Calculations on Ti3WN4 (space group Pm-3m) with DFT (r2SCAN) yield a ΔEf of -1.44 eV/atom.
With DFT (r2SCAN), we obtain for TaGaAl2 (space group I4/mmm) a ΔEf of -0.35 eV/atom.
With DFT (r2SCAN), we obtain for Ti3MoIr2 (space group Cmmm) a ΔEf of -0.81 eV/atom.
With DFT (r2SCAN), we obtain for KIO4 (space group I41/a) a ΔEf of -0.76 eV/atom. As measured, it has a formation enthalpy of -460.7 kJ/mol (298 K).